Relaxed structures from a DFT study of N on O's site near the interface of SiO2 on the polar faces of Al0.25Ga0.75N

They can include metastable forms and reference structures, such as a clean host or a free molecule. Learned potentials proposed many of the starting structures, and made any amorphous part.

A periodic cell (Al20Ga59H6N76O72Si33, charge +2, net moment 1 μB), relaxed in r2SCAN:
266
Lattice="11.4786 0 0 -0.4415 11.4701 0 0.8757 -0.6175 24.9292" pbc="T T T"
N 2.31 8.825 0.429
N 8.524 7.182 0.505
N 4.63 11.061 0.581
N 9.43 4.159 0.7
N 3.33 5.7 0.74
N 0.19 6.426 0.707
N 5.43 7.937 0.685
N 7.237 1.916 0.846
N 6.294 4.959 0.795
N 7.788 10.325 0.843
N 1.875 0.392 0.867
N 10.374 1.12 0.932
N 4.151 2.687 0.903
N 1.052 3.375 0.86
N 10.758 9.552 0.859
Ga 10.328 7.702 1.249
Ga 4.096 9.304 1.226
Ga 3.744 0.843 1.304
Ga 8.098 5.424 1.322
Ga 1.94 7.021 1.277
Ga 7.237 8.521 1.324
Al 1.057 10.045 1.296
Ga 6.801 0.095 1.352
Ga 9.028 2.39 1.419
Ga 2.803 3.952 1.442
Ga 11.186 4.687 1.364
Al 5.031 6.201 1.428
Al 0.595 1.641 1.468
Ga 5.925 3.186 1.461
Al 9.49 10.845 1.451
N 10.297 7.714 3.224
N 4.122 9.225 3.222
N 1.118 9.975 3.208
N 6.788 0.092 3.299
N 3.738 0.855 3.273
N 0.638 1.637 3.329
N 11.193 4.684 3.304
N 8.064 5.45 3.279
N 5.024 6.223 3.306
N 1.993 7.008 3.261
N 7.176 8.482 3.267
N 9.457 10.789 3.321
N 8.99 2.404 3.359
N 5.925 3.212 3.382
N 2.828 3.989 3.366
Ga 1.964 0.323 3.885
Ga 10.337 1.117 3.945
Ga 4.146 2.649 3.947
Al 6.338 4.972 3.935
Al 3.277 5.742 3.924
Ga 0.185 6.477 3.891
Ga 8.539 7.229 3.917
Al 5.441 7.994 3.886
Al 2.398 8.756 3.893
Ga 10.798 9.498 3.876
Ga 7.673 10.277 3.928
Ga 4.586 11.024 3.919
Ga 7.221 1.879 3.969
Ga 1.051 3.424 3.962
Ga 9.419 4.2 3.951
N 1.954 0.337 5.83
N 6.343 4.965 5.828
N 3.248 5.75 5.823
N 5.431 8.025 5.793
N 2.42 8.735 5.82
N 10.79 9.51 5.823
N 10.334 1.108 5.879
N 7.207 1.837 5.907
N 4.136 2.644 5.886
N 1.013 3.438 5.893
N 9.461 4.207 5.895
N 0.202 6.449 5.865
N 8.542 7.244 5.867
N 7.637 10.307 5.884
N 4.614 11.007 5.885
Al 1.945 6.979 6.432
Al 6.779 0.085 6.492
Ga 3.716 0.837 6.486
Ga 0.632 1.615 6.487
Ga 8.995 2.39 6.475
Ga 5.915 3.179 6.501
Ga 2.802 3.951 6.463
Al 11.203 4.694 6.468
Ga 8.097 5.458 6.527
Ga 5.027 6.242 6.509
Ga 10.323 7.743 6.474
Ga 7.191 8.505 6.508
Al 4.156 9.255 6.46
Ga 1.071 10.029 6.465
Ga 9.446 10.776 6.463
N 1.945 6.954 8.336
N 6.777 0.1 8.393
N 3.689 0.88 8.443
N 0.665 1.571 8.431
N 8.996 2.374 8.401
N 2.83 3.911 8.401
N 11.199 4.667 8.358
N 10.294 7.773 8.427
N 4.195 9.229 8.373
N 1.079 10.092 8.432
N 9.453 10.763 8.401
N 5.884 3.215 8.458
N 8.053 5.435 8.485
N 5.077 6.237 8.506
N 7.15 8.473 8.474
Ga 2.395 8.758 8.921
Ga 10.331 1.089 9.009
Ga 7.224 1.896 9.043
Al 4.135 2.664 8.955
Ga 1.053 3.383 9.04
Ga 9.434 4.158 9.031
Ga 3.292 5.678 9.038
Ga 0.139 6.462 8.951
Ga 7.678 10.274 9.021
Ga 4.575 11.037 9.04
Al 1.975 0.364 9.063
Al 6.333 4.939 9.141
Ga 8.533 7.235 9.107
Ga 10.796 9.542 9.102
Al 5.433 7.999 9.155
N 4.097 2.722 10.796
N 2.372 8.683 10.85
N 10.322 1.105 10.911
N 0.162 6.496 10.884
N 7.702 10.271 10.931
N 2.006 0.389 11.012
N 7.271 1.9 11
N 1.005 3.314 10.986
N 9.459 4.087 10.957
N 3.216 5.715 11.029
N 4.544 11.015 11.036
N 6.329 4.916 11.107
N 8.546 7.235 11.058
N 5.347 8.065 11.145
N 10.838 9.588 11.104
Al 1.893 6.956 11.195
Ga 6.804 0.091 11.533
Ga 3.815 0.995 11.54
Ga 11.224 4.676 11.533
Al 0.574 1.542 11.579
Al 9.034 2.344 11.59
Ga 5.832 3.066 11.601
Ga 1.198 10.05 11.603
Ga 2.767 3.892 11.656
Ga 8.151 5.408 11.666
Ga 10.34 7.746 11.734
Ga 7.208 8.53 11.69
Al 3.947 9.325 11.656
Ga 9.42 10.824 11.653
Ga 4.983 6.212 11.814
O 5.074 1.945 13.042
O 2.618 9.753 13.09
O 11.791 1.051 13.232
H 2.768 3.782 13.182
O 6.985 -0.069 13.313
O 9.331 2.121 13.292
O 11.401 5.147 13.272
H 10.484 7.876 13.268
O 8.721 5.198 13.37
O 7.442 8.846 13.482
O 5.011 6.024 13.635
N 9.069 11.052 13.672
Si 10.374 1.118 14.012
Si 7.458 10.334 14.089
Si 10.109 5.229 14.214
O 3.293 7.709 14.567
Si 5.202 2.263 14.654
Si 2.961 9.28 14.659
O 6.382 3.402 14.761
O 4.325 10.098 14.865
Si 4.147 6.37 14.955
O 3.728 2.726 15.134
O 2.997 5.247 15.228
O 10.074 6.568 15.154
O 10.175 4.01 15.252
O 5.61 1.017 15.588
O 10.67 1.478 15.553
O 6.838 10.404 15.589
O 1.166 3.273 15.72
Si 2.705 3.77 15.826
O 7.744 5.584 15.848
O 1.835 9.511 15.789
Si 5.308 10.905 15.862
Si 11.092 2.977 16.068
Si 7.112 4.071 16.059
O 5.029 6.606 16.335
Si 8.916 6.671 16.276
O 8.589 8.264 16.489
O 10.87 9.632 16.619
O 8.137 3.019 16.735
O 5.915 4.289 17.133
Si 0.917 9.361 17.134
Si 9.423 9.387 17.332
O 4.775 10.533 17.334
O 3.017 3.808 17.389
O 10.619 3.096 17.619
O 8.578 10.75 17.598
Si 5.576 5.784 17.662
O 9.445 6.181 17.728
O 1.031 7.904 17.877
Si 9.053 2.975 18.086
O 1.386 10.493 18.213
O 6.912 6.301 18.475
Si 3.126 4.635 18.749
O 4.389 5.654 18.744
O 9.809 8.891 18.83
Si 5.308 -0.433 18.866
Si 8.422 0.047 18.922
O 8.867 1.588 18.869
Si 8.413 5.784 18.919
O 1.817 5.556 18.97
O 6.838 -0.023 19.08
O 4.419 0.92 19.054
O 8.544 4.172 19.069
Si 1.356 7.078 19.257
Si 1.602 -0.381 19.714
O 1.974 1.19 19.819
O 3.348 3.446 19.815
O 4.414 9.793 19.824
Si 3.451 1.849 19.979
O 2.566 7.858 19.998
O 11.114 10.855 20.149
Si 9.873 9.831 20.162
O 8.567 10.763 20.238
O 8.892 6.478 20.298
O 11.557 6.914 20.258
Si 3.214 9.151 20.711
O 2.091 10.32 20.8
Si 10.172 7.135 21.045
O 9.976 8.722 21.316
O 4.082 1.756 21.467
O 5.883 -0.238 22.051
O 3.608 8.714 22.245
Si 5.061 1.058 22.481
O 10.144 6.486 22.57
O 6.278 1.947 23.149
O 6.106 8.617 23.138
O 1.603 7.239 23.211
O 5.426 4.016 23.34
O 11.559 4.222 23.283
O 10.175 1.909 23.415
O 8.897 4.178 23.351
O 2.817 4.602 23.363
O 7.426 6.209 23.424
O 1.53 0.866 23.503
O 4.778 6.475 23.479
Si 2.667 8.373 23.543
Ga 6.009 10.356 23.546
O 8.19 -0.574 23.567
O 8.672 8.309 23.582
O 10.327 10.327 23.606
O 4.104 0.49 23.691
Ga 1.258 5.515 23.686
Si 9.023 6.747 23.7
O 1.891 9.81 23.688
Si 10.273 3.452 23.817
Ga 7.165 4.206 23.79
Ga 11.262 0.574 23.881
Si 4.25 4.988 23.886
Si 6.158 7.237 23.851
Si 2.653 -0.116 24.043
Si 8.857 9.846 24.001
H 8.13 1.269 24.751
H 5.097 2.125 24.818
H 1.951 2.749 24.763
H 11.579 9.033 24.768

A periodic cell (Al20Ga59H6N76O72Si33, charge +3), relaxed in r2SCAN:
266
Lattice="11.4786 0 0 -0.4415 11.4701 0 0.8757 -0.6175 24.9292" pbc="T T T"
N 2.304 8.823 0.45
N 8.5 7.163 0.49
N 4.631 11.05 0.598
N 9.41 4.143 0.701
N 3.303 5.701 0.73
N 0.166 6.431 0.714
N 5.425 7.92 0.688
N 6.249 4.886 0.754
N 1.891 0.401 0.876
N 10.38 1.116 0.944
N 7.231 1.89 0.878
N 1.041 3.381 0.864
N 10.76 9.547 0.858
N 7.789 10.31 0.854
N 4.137 2.679 0.953
Ga 10.296 7.698 1.233
Ga 4.098 9.284 1.22
Ga 3.752 0.831 1.319
Ga 11.163 4.686 1.344
Ga 8.042 5.4 1.26
Ga 1.926 7.021 1.271
Ga 7.224 8.499 1.307
Al 1.058 10.049 1.285
Ga 6.801 0.069 1.36
Ga 9.022 2.377 1.409
Ga 2.793 3.96 1.435
Al 5.025 6.167 1.386
Al 9.491 10.835 1.442
Al 0.606 1.641 1.461
Ga 5.915 3.158 1.499
N 10.283 7.71 3.222
N 4.114 9.216 3.229
N 1.109 9.974 3.211
N 6.782 0.076 3.317
N 3.733 0.843 3.297
N 0.631 1.631 3.335
N 11.179 4.681 3.302
N 8.044 5.437 3.255
N 5.015 6.207 3.288
N 1.98 7.002 3.265
N 7.168 8.472 3.264
N 9.451 10.784 3.324
N 8.985 2.391 3.366
N 5.918 3.194 3.417
N 2.817 3.984 3.372
Ga 1.958 0.313 3.882
Ga 10.333 1.108 3.937
Ga 1.042 3.424 3.95
Ga 9.399 4.2 3.927
Al 6.326 4.965 3.926
Al 3.271 5.739 3.912
Ga 0.174 6.476 3.876
Ga 8.523 7.213 3.895
Al 5.432 7.978 3.87
Al 2.391 8.75 3.887
Ga 10.792 9.488 3.864
Ga 7.669 10.257 3.92
Ga 4.58 11.006 3.923
Ga 7.216 1.861 3.971
Ga 4.131 2.64 3.95
N 1.947 0.334 5.839
N 6.335 4.961 5.829
N 3.241 5.747 5.821
N 5.423 8.017 5.789
N 2.411 8.732 5.822
N 10.782 9.506 5.824
N 10.328 1.102 5.883
N 7.203 1.829 5.918
N 4.127 2.638 5.897
N 1.006 3.434 5.891
N 9.452 4.201 5.887
N 0.193 6.446 5.862
N 8.533 7.235 5.859
N 7.633 10.297 5.888
N 4.607 10.999 5.896
Al 1.937 6.977 6.424
Al 6.772 0.073 6.491
Ga 3.713 0.83 6.486
Ga 0.628 1.614 6.479
Ga 8.99 2.386 6.464
Ga 5.907 3.177 6.494
Ga 2.797 3.951 6.454
Al 11.195 4.693 6.45
Ga 8.087 5.454 6.517
Ga 5.019 6.239 6.504
Ga 10.311 7.737 6.461
Ga 7.181 8.493 6.498
Al 4.149 9.247 6.458
Ga 1.065 10.022 6.462
Ga 9.438 10.768 6.455
N 11.194 4.664 8.35
N 1.937 6.951 8.336
N 6.772 0.093 8.397
N 0.659 1.57 8.434
N 8.991 2.37 8.395
N 2.824 3.907 8.4
N 10.284 7.771 8.424
N 4.186 9.223 8.377
N 1.071 10.088 8.434
N 9.447 10.759 8.402
N 3.687 0.875 8.451
N 5.878 3.211 8.457
N 8.047 5.432 8.482
N 5.069 6.233 8.505
N 7.142 8.465 8.474
Al 4.131 2.661 8.949
Ga 0.132 6.463 8.937
Ga 2.388 8.755 8.924
Ga 10.325 1.085 9.001
Ga 7.216 1.894 9.031
Ga 1.049 3.385 9.025
Ga 9.43 4.155 9.018
Ga 3.285 5.677 9.03
Ga 7.67 10.264 9.015
Ga 4.571 11.028 9.04
Al 1.973 0.358 9.064
Al 6.325 4.937 9.138
Ga 8.523 7.229 9.102
Ga 10.79 9.538 9.095
Al 5.423 7.994 9.155
N 4.094 2.721 10.799
N 10.316 1.104 10.907
N 9.449 4.089 10.936
N 0.149 6.501 10.875
N 2.362 8.681 10.858
N 7.693 10.265 10.929
N 2.006 0.387 11.013
N 7.27 1.9 10.992
N 1.002 3.315 10.982
N 3.206 5.711 11.027
N 4.545 11.011 11.047
N 6.321 4.916 11.103
N 8.535 7.23 11.065
N 5.337 8.062 11.147
N 10.83 9.586 11.109
Al 1.883 6.953 11.198
Ga 6.804 0.093 11.514
Ga 11.209 4.675 11.518
Ga 3.816 0.994 11.554
Al 0.575 1.542 11.568
Al 9.028 2.354 11.568
Ga 5.833 3.069 11.599
Ga 2.761 3.893 11.631
Ga 1.199 10.053 11.618
Ga 8.146 5.39 11.668
Ga 10.328 7.741 11.716
Ga 7.193 8.527 11.689
Al 3.939 9.319 11.668
Ga 9.408 10.827 11.655
Ga 4.979 6.206 11.816
O 5.082 1.929 13.034
O 2.617 9.774 13.095
O 11.784 1.051 13.223
H 2.764 3.757 13.17
O 7.062 -0.004 13.306
O 9.335 2.139 13.284
O 11.394 5.153 13.25
H 10.452 7.883 13.266
O 8.706 5.144 13.368
O 7.42 8.873 13.482
O 5.003 6.018 13.631
N 9.042 11.093 13.643
Si 10.376 1.125 14.016
Si 7.473 10.348 14.109
Si 10.1 5.219 14.196
O 3.293 7.72 14.538
Si 5.201 2.276 14.648
O 6.384 3.409 14.742
Si 2.975 9.293 14.666
O 4.354 10.1 14.847
Si 4.137 6.379 14.949
O 3.72 2.749 15.096
O 10.062 6.578 15.11
O 10.191 4.016 15.248
O 2.981 5.256 15.211
O 5.596 1.027 15.58
O 10.668 1.486 15.55
O 6.837 10.441 15.592
O 1.171 3.27 15.726
Si 2.705 3.781 15.83
O 7.741 5.612 15.824
O 1.883 9.533 15.821
Si 5.297 10.919 15.879
Si 7.114 4.096 16.039
Si 11.097 2.984 16.078
O 5.012 6.623 16.325
Si 8.92 6.692 16.256
O 8.633 8.294 16.469
O 10.921 9.656 16.624
O 8.141 3.046 16.713
O 5.911 4.31 17.104
Si 0.96 9.39 17.17
Si 9.471 9.407 17.332
O 4.758 10.547 17.341
O 3.042 3.813 17.383
O 10.613 3.101 17.621
O 8.62 10.767 17.585
Si 5.575 5.8 17.651
O 9.45 6.19 17.7
O 1.064 7.93 17.905
Si 9.04 2.991 18.078
O 1.422 10.532 18.244
O 6.918 6.324 18.443
O 4.397 5.661 18.738
Si 3.141 4.632 18.756
O 9.857 8.914 18.829
Si 5.328 -0.449 18.89
Si 8.45 0.047 18.915
O 8.842 1.603 18.852
Si 8.415 5.806 18.899
O 1.824 5.547 18.961
O 6.87 -0.078 19.067
O 4.467 0.913 19.104
O 8.538 4.193 19.053
Si 1.374 7.07 19.272
Si 1.654 -0.369 19.765
O 3.378 3.446 19.817
O 4.435 9.763 19.825
O 2.067 1.184 19.952
O 2.597 7.821 20.018
Si 3.546 1.862 20.06
Si 9.918 9.847 20.169
O 8.614 10.784 20.23
O 11.156 10.876 20.178
O 8.896 6.514 20.263
O 11.569 6.902 20.267
Si 3.243 9.12 20.723
O 2.114 10.276 20.828
Si 10.175 7.137 21.042
O 10.009 8.728 21.316
O 4.286 1.866 21.501
O 5.884 -0.215 22.076
O 3.636 8.684 22.254
Si 5.22 1.161 22.572
O 10.104 6.458 22.552
O 5.358 4.159 23.234
O 1.564 7.289 23.244
O 6.132 8.628 23.162
O 6.405 1.972 23.349
O 11.497 4.252 23.297
O 10.191 1.892 23.413
O 8.806 4.103 23.381
O 2.759 4.666 23.36
O 7.403 6.228 23.404
O 1.563 0.88 23.522
O 4.7 6.572 23.525
Ga 6.025 10.362 23.544
O 8.21 -0.568 23.581
O 8.714 8.315 23.579
Si 2.692 8.373 23.554
O 10.35 10.329 23.642
O 4.154 0.578 23.716
Ga 7.051 3.774 23.731
Ga 1.199 5.554 23.673
Si 8.966 6.73 23.672
O 1.969 9.841 23.697
Si 10.223 3.443 23.806
Si 6.157 7.223 23.838
Ga 11.295 0.574 23.869
Si 4.202 5.054 23.862
Si 2.718 -0.081 24.042
Si 8.869 9.841 24.007
H 8.092 1.238 24.781
H 1.943 2.754 24.766
H 11.581 9.024 24.766
H 5.1 2.105 24.868

A periodic cell (Al20Ga59H6N76O72Si33, charge +1), relaxed in r2SCAN:
266
Lattice="11.4786 0 0 -0.4415 11.4701 0 0.8757 -0.6175 24.9292" pbc="T T T"
N 8.491 7.168 0.49
N 2.294 8.828 0.455
N 4.621 11.053 0.587
N 9.401 4.145 0.689
N 3.293 5.706 0.726
N 0.158 6.434 0.712
N 5.418 7.924 0.688
N 6.239 4.884 0.754
N 7.781 10.317 0.845
N 1.876 0.403 0.876
N 10.372 1.123 0.937
N 7.223 1.893 0.874
N 1.033 3.382 0.856
N 10.75 9.554 0.851
N 4.131 2.685 0.961
Ga 10.29 7.702 1.232
Ga 4.092 9.291 1.217
Ga 3.743 0.837 1.311
Ga 11.153 4.687 1.343
Ga 8.029 5.397 1.254
Ga 1.919 7.02 1.272
Ga 7.216 8.507 1.306
Al 1.048 10.055 1.289
Ga 6.788 0.074 1.352
Ga 9.011 2.382 1.411
Ga 2.785 3.963 1.432
Al 5.017 6.165 1.379
Al 9.482 10.845 1.44
Al 0.592 1.645 1.466
Ga 5.908 3.159 1.505
N 8.035 5.438 3.247
N 10.275 7.711 3.216
N 4.107 9.217 3.227
N 1.102 9.973 3.209
N 6.774 0.078 3.308
N 3.728 0.843 3.292
N 0.628 1.633 3.332
N 11.172 4.678 3.292
N 5.007 6.208 3.284
N 1.974 7.002 3.263
N 7.159 8.475 3.26
N 9.443 10.785 3.316
N 8.974 2.394 3.358
N 5.909 3.193 3.421
N 2.81 3.984 3.369
Ga 1.953 0.318 3.881
Ga 10.325 1.112 3.933
Ga 9.393 4.2 3.924
Al 6.32 4.964 3.92
Al 3.263 5.735 3.91
Ga 0.164 6.471 3.872
Ga 8.515 7.212 3.888
Al 5.424 7.978 3.865
Al 2.384 8.749 3.883
Ga 10.781 9.491 3.861
Ga 7.661 10.263 3.915
Ga 4.574 11.01 3.919
Ga 7.21 1.862 3.971
Ga 4.122 2.64 3.95
Ga 1.033 3.425 3.95
N 1.946 0.328 5.835
N 6.327 4.958 5.821
N 3.235 5.738 5.819
N 8.525 7.234 5.848
N 5.415 8.013 5.784
N 2.408 8.725 5.818
N 10.776 9.501 5.815
N 10.323 1.099 5.874
N 7.194 1.826 5.915
N 4.118 2.632 5.9
N 1.001 3.431 5.886
N 9.447 4.204 5.878
N 0.189 6.44 5.853
N 7.624 10.297 5.881
N 4.604 10.997 5.896
Al 11.19 4.685 6.449
Al 1.93 6.967 6.418
Al 4.145 9.244 6.449
Ga 1.058 10.018 6.448
Ga 9.432 10.767 6.446
Al 6.769 0.074 6.485
Ga 3.707 0.825 6.489
Ga 0.622 1.61 6.471
Ga 8.986 2.388 6.452
Ga 5.9 3.174 6.492
Ga 2.786 3.941 6.462
Ga 8.082 5.452 6.508
Ga 5.012 6.23 6.496
Ga 10.306 7.73 6.451
Ga 7.177 8.492 6.489
N 11.198 4.654 8.339
N 1.936 6.94 8.327
N 6.771 0.093 8.398
N 0.658 1.56 8.423
N 8.987 2.377 8.38
N 2.821 3.89 8.409
N 10.279 7.756 8.405
N 4.184 9.222 8.376
N 1.069 10.077 8.42
N 9.436 10.751 8.393
N 3.689 0.859 8.47
N 5.872 3.208 8.46
N 8.037 5.432 8.466
N 5.063 6.222 8.499
N 7.133 8.463 8.465
Ga 0.121 6.451 8.934
Ga 2.381 8.742 8.9
Al 1.959 0.345 9.043
Ga 10.316 1.087 8.964
Ga 7.222 1.9 9.014
Al 4.128 2.655 8.966
Ga 1.037 3.373 9.041
Ga 9.428 4.166 9
Ga 3.279 5.66 9.03
Ga 7.662 10.256 8.996
Ga 4.584 11.019 9.037
Al 6.328 4.935 9.135
Ga 8.519 7.223 9.09
Al 5.418 7.98 9.134
Ga 10.781 9.522 9.065
N 4.109 2.692 10.82
N 2.367 8.666 10.834
N 10.301 1.103 10.872
N 9.45 4.122 10.912
N 0.153 6.485 10.864
N 7.681 10.252 10.935
N 1.996 0.357 11.003
N 7.289 1.902 10.986
N 0.998 3.284 10.998
N 3.204 5.691 11.027
N 8.53 7.234 11.042
N 6.329 4.909 11.108
N 5.328 8.04 11.126
N 10.826 9.566 11.068
N 4.598 10.997 11.115
Al 1.881 6.932 11.168
Ga 6.872 0.116 11.51
Ga 3.8 0.955 11.484
Al 9.06 2.395 11.515
Ga 11.213 4.668 11.523
Ga 9.432 10.816 11.542
Al 0.551 1.509 11.557
Ga 5.847 3.063 11.598
Ga 7.183 8.491 11.632
Ga 1.176 10.014 11.57
Ga 2.751 3.867 11.672
Ga 8.175 5.398 11.668
Ga 10.331 7.73 11.723
Al 3.938 9.286 11.651
Ga 4.973 6.18 11.802
O 5.232 1.911 13.071
O 2.609 9.703 13.085
O 11.681 0.896 13.18
O 9.386 2.292 13.22
H 2.819 3.749 13.191
H 10.467 7.889 13.246
O 11.433 5.158 13.257
O 7.716 0.119 13.385
O 8.742 5.291 13.379
O 7.228 8.806 13.476
N 9.259 -0.324 13.595
O 4.998 6.038 13.633
Si 10.292 1.204 13.95
Si 10.133 5.273 14.19
Si 7.477 10.149 14.247
O 3.359 7.756 14.646
Si 5.277 2.315 14.661
Si 2.968 9.31 14.664
O 6.429 3.474 14.765
O 4.289 10.232 14.824
Si 4.171 6.379 14.974
O 3.793 2.742 15.138
O 10.136 6.6 15.163
O 10.223 4.067 15.259
O 3.017 5.258 15.252
O 10.633 1.515 15.488
O 5.729 1.063 15.586
O 6.737 10.348 15.639
O 1.205 3.234 15.695
Si 2.736 3.767 15.829
O 1.88 9.56 15.823
O 7.783 5.644 15.877
Si 5.233 10.962 15.911
Si 11.113 2.995 16.037
Si 7.164 4.129 16.064
O 5.069 6.603 16.343
Si 8.976 6.72 16.265
O 8.657 8.34 16.428
O 10.936 9.696 16.635
O 8.186 3.056 16.707
O 5.968 4.301 17.149
Si 0.974 9.42 17.179
Si 9.488 9.436 17.328
O 3.032 3.791 17.395
O 4.664 10.604 17.354
O 10.657 3.069 17.598
O 8.625 10.795 17.558
Si 5.601 5.788 17.68
O 9.472 6.275 17.739
O 1.065 7.961 17.917
Si 9.087 2.998 18.067
O 1.437 10.566 18.247
O 6.928 6.326 18.488
O 4.4 5.646 18.74
O 8.841 1.618 18.849
Si 3.134 4.628 18.757
O 9.845 8.935 18.823
Si 5.309 -0.43 18.916
Si 8.449 0.061 18.898
O 1.824 5.561 18.937
Si 8.441 5.831 18.916
O 6.869 -0.095 19.01
O 8.604 4.217 19.032
O 4.485 0.944 19.156
Si 1.379 7.081 19.274
Si 1.662 -0.357 19.779
O 3.356 3.461 19.84
O 4.424 9.761 19.814
O 2.086 1.187 19.998
O 2.613 7.816 20.011
Si 3.559 1.886 20.122
Si 9.919 9.863 20.168
O 8.609 10.795 20.212
O 11.151 10.899 20.155
O 8.906 6.525 20.288
O 11.574 6.912 20.268
Si 3.247 9.115 20.735
O 2.099 10.254 20.826
Si 10.188 7.147 21.064
O 10.026 8.744 21.307
O 4.316 1.917 21.542
O 5.798 -0.241 22.068
O 3.637 8.669 22.25
Si 5.245 1.161 22.607
O 10.108 6.471 22.563
O 5.355 4.184 23.234
O 1.556 7.302 23.241
O 6.144 8.634 23.156
O 11.478 4.274 23.284
O 2.755 4.69 23.347
O 6.444 1.932 23.387
O 10.202 1.908 23.383
O 8.783 4.101 23.385
O 7.398 6.25 23.396
O 1.555 0.872 23.502
O 4.675 6.605 23.543
Ga 6.018 10.374 23.514
O 8.206 -0.567 23.562
O 8.733 8.326 23.569
Si 2.696 8.371 23.562
O 10.341 10.344 23.619
O 4.139 0.623 23.745
Ga 7.021 3.714 23.734
Ga 1.193 5.562 23.685
Si 8.956 6.739 23.679
O 1.994 9.851 23.685
Si 10.21 3.453 23.799
Si 6.147 7.232 23.837
Ga 11.287 0.587 23.885
Si 4.205 5.068 23.851
Si 2.717 -0.068 24.045
Si 8.867 9.853 24.001
H 8.061 1.25 24.778
H 1.939 2.751 24.76
H 11.573 9.032 24.759
H 5.105 2.114 24.876
